Within MACE-MPA-0 (machine-learned potential), RhTl2Cl2Br4 in No. 12 is found to have a volume per atom of 31.8 Å3/atom. Within GFN1-xTB (tight binding), GeSi5 in No. 164 (-2% [0001] uniaxial strain) is found to have a volume per atom of 22.0 Å3/atom. Within SevenNet-l3i5 (machine-learned potential), Cu3MnTe2Se2 in No. 35 is found to have a volume per atom of 23.4 Å3/atom. SnCuPd2 in No. 123 (at p = 2 GPa) was studied in r2SCAN meta-GGA, where its volume per atom equals 15.2 Å3/atom.